Simulation summary

hafnium mononitride (space group Fm3̄m), I bound to the N vacancy, I next to 6 Hf and 12 N by r²SCAN -> shortest I-Hf distance 2.59 Å, shortest I-N distance 3.21 Å, distance of I from the nearest ideal N site (a vacated one) 0.00 Å
diamond cubic Si (space group Fd-3m), Sb on Si's site next to Te on Si's site, net spin 0 μB at charge +1 and 1 μB at charge 0 by DD-r²SCAN (remark: it has rearranged away from the named sites; depends on the cell's size; such values missed their lab check) -> vertical emission energy if radiative (electron capture at charge +1) 0.12 eV, vertical photoionization energy (electron release from charge 0) 0.19 eV, vertical emission energy if radiative (hole capture at charge 0) 0.96 eV, vertical photoionization energy (hole release from charge +1) 1.03 eV
(2×1) Ge(100) with one hydrogen atom chemisorbed on each atom of the surface dimers, etch step (*Ge)2Ge(OH)2 + HF(g) → (*Ge)GeF(OH)2 + *GeH (HF breaking the Ge-Ge back bond; once the site has reacted with 1 H2O), 1.28 nm² cell by HSE06-D3(BJ)//r²SCAN+rVV10 with a ωB97M-V cluster correction (remark: r2SCAN+rVV10 missed its lab check on barriers) -> activation barrier (from the adsorbed state) 2.13 eV, transition-state energy (relative to the separated reactants) 1.60 eV, reverse barrier 1.79 eV
gaseous IrF2Cl, name: chlorodifluoroiridium by G0W0@ωB97X-D3(BJ)//ωB97X-D3(BJ) (remark: not checked against measurements) -> binding energy of occupied level 7 (counted from the highest, with levels of like energy grouped) 12.3 eV, binding energy of occupied level 8 (counted from the highest, with levels of like energy grouped) 13.2 eV, binding energy of occupied level 9 (counted from the highest, with levels of like energy grouped) 13.3 eV, binding energy of occupied level 10 (counted from the highest, with levels of like energy grouped) 13.7 eV, binding energy of occupied level 11 (counted from the highest, with levels of like energy grouped) 14.7 eV, binding energy of occupied level 12 (counted from the highest, with levels of like energy grouped) 15.0 eV
the aqueous oxidation of the Si-Si bond of SiHF-Si on an edge of a ten-atom cage cut from silicon and capped with H, as on a (100) face (a cluster model of silicon) by peracetic acid with HF, 3 further explicit waters, etchant at 1 mol/L, its parts already together, multistep oxidation by ωB97M-V/C-PCM//B3LYP-D4 (remark: this method missed its lab check) -> Gibbs energy barrier at 25 °C (largest rise from the reactants or any minimum reached first) 84.0 kJ/mol, log10 of the Eyring rate per bond in s⁻¹ (25 °C, 1 mol/L of preassociated etchant) -1.9
amorphous In-Ga-Zn-O (In:Ga:Zn = 1:3:6), Zn atom (with a share of the trapped electrons; neighbours O at 1.95, 2.06 and 2.10 Å; nearest metal Zn at 2.42 Å; 2.85 Å from the defect) at interstitial H (charge -1; as a hydroxyl; nearest metals Zn at 2.6 Å, Zn at 2.7 Å, Zn at 2.9 Å, Ga at 3.0 Å and In at 3.2 Å) by r²SCAN (remark: not checked against measurements; a learned potential made the glass; it may ionize in a larger cell; metals trap two of the electrons, and in HSE06 such forms are almost never as stable as charge +1; without the cell's charged background, about 0.2 eV higher per unit of positive charge; with the core hole its sign may differ) -> initial-state Zn 1s binding-energy shift (relative to its element's mean in the defect-free film) 0.63 eV, initial-state Zn 1s binding-energy shift (relative to the same atom without the defect) 0.54 eV
Rh(100) slab carrying adsorbed Rh(cyclo[C(CHCH₃)CHCHCHCH]) by rev-vdW-DF2 (remark: this method missed its lab check; an adsorbate's ring lies on the surface, and has nearly left its metal) -> formation energy (against Rh(s), CH4(g) and H2(g)) 5.22 eV
amorphous In-Ga-Zn-O (In:Ga:Zn = 2:3:1), In atom (bonded to 5 O at 2.08 to 2.25 Å), defect-free, quenched sample 5 by r²SCAN (remark: such values missed their lab check, which had only other elements; a learned potential made the glass) -> quadrupole coupling C_Q of ¹¹⁵In -258 MHz, field-gradient asymmetry η 0.65